Simulation summary

With GGA-PBEsol, we obtain for Zr-substituted wurtzite ZnO (cation-site fraction 2.08%) with compensating cation vacancies (cation-site fraction 2.08%) (zero external stress, random alloy modelled by one Zn₄₆ZrO₄₈ SQS) (remark: not checked against measurements) a longitudinal sound speed along c at open circuit of 6.07 km/s.
With DFT-LDA, we obtain for wurtzite GaN alloyed with Mg and Ti at 16.7% and 16.7% of the cation sites, respectively ((0001) film, +2% biaxial strain, one Ga₃₂Mg₈Ti₈N₄₈ SQS) (remark: not checked against measurements) a longitudinal sound speed along c at open circuit of 7.20 km/s.
Calculations on wurtzite ZnO alloyed with Cd at 25% of the cation sites ((0001) film, 0% biaxial strain, one Zn₃₆Cd₁₂O₄₈ SQS) with DFT-LDA (remark: not checked against measurements; the gap is narrow, which makes responses unsure) yield a longitudinal sound speed along c at open circuit of 5.90 km/s.
Calculations on wurtzite AlN with Mg on 25% of the cation sites and Zr on 25% of the cation sites, with the dopants confined to every second basal plane (stress-free, Al24Mg12Zr12N48 cell) with r²SCAN yield a longitudinal sound speed along c at open circuit of 7.82 km/s.
Calculations on Zr-substituted wurtzite ZnO (cation-site fraction 4.17%) with compensating cation vacancies (cation-site fraction 4.17%) (zero external stress, random alloy modelled by one Zn₄₄Zr₂O₄₈ SQS) with GGA-PBEsol (remark: not checked against measurements; the gap is narrow, which makes responses unsure) yield a longitudinal sound speed along c at open circuit of 5.49 km/s.